crystal; symmetry; case; theory; remark; result
interstitial O near the interface of amorphous Hf0.5Zr0.5O2 on amorphous SiO2; -; 5.8 Å into the amorphous Hf0.5Zr0.5O2 from interface 2, bonded to 2 O at charge +2, bonded to 1 Hf + 2 Zr at charge -2; HSE06; "one site in one model; a metastable level; its depth differs with its charge; this method missed its lab check; includes rebonding"; configuration coordinate displacement ΔQ for the +2/+1 transition 21.0 amu^½ Å
rutile TiO2; P4_2/mnm; Ir_Ti, overall spin moment 2 μB when the defect charge is +1, 1 μB when it is 0; HISS; depends on the cell's size; "configuration coordinate displacement ΔQ for the +1/0 transition 1.14 amu^½ Å; maximum ionic displacement between the +1 and 0 charge states 0.06 Å"
GaSb; -; v_Sb, overall spin moment 1 μB when the defect charge is 0, 0 μB when it is -1; DD-r²SCAN; "one charge is never the lowest (negative U); the same atoms are lower as another defect"; "configuration coordinate displacement ΔQ for the 0/-1 transition 17.80 amu^½ Å; maximum ionic displacement between the 0 and -1 charge states 1.10 Å"
near-interface H interstitial in the m-ZrO2(001)/a-SiO2 stack; -; host a-SiO2, depth from interface 1: 1.5 Å, bonded neighbors: 1 O at q = +1, 1 Si at q = -1; HSE06; "one site in one model; a metastable level; includes a wider rearrangement of the stack; the H stays a proton, with its electrons on the stack's own atoms; this method missed its lab check; includes rebonding"; configuration coordinate displacement ΔQ for the 0/-1 transition 14.1 amu^½ Å